{"compound": "BaCuSn3", "space_group": "I4mm, No. 107", "system": "-0.5% (100) biaxial strain", "method": "MACE-MPA-0 (machine-learned potential)", "lowest zone-centre optic mode frequency (negative when imaginary) [1/cm]": 58.05}
{"compound": "ordered Cs2Sr2As0.5P0.5Bi", "space_group": "I4mm, No. 107", "method": "HSEsol", "lowest zone-centre optic mode frequency (negative when imaginary) [1/cm]": 18.66}
{"compound": "Al2SiTe", "space_group": "I-42d, No. 122", "system": "sheared by +1.5% between the [001] and [100] axes", "method": "HSE06", "lowest zone-centre optic mode frequency (negative when imaginary) [1/cm]": 80.08}
{"compound": "wolframite-type indium orthovanadate", "system": "-1.5% (100) biaxial strain", "method": "GGA-PBEsol", "lowest zone-centre optic mode frequency (negative when imaginary) [1/cm]": 71.97, "average ε∞": 6.882, "direction-averaged n(0)": 2.623}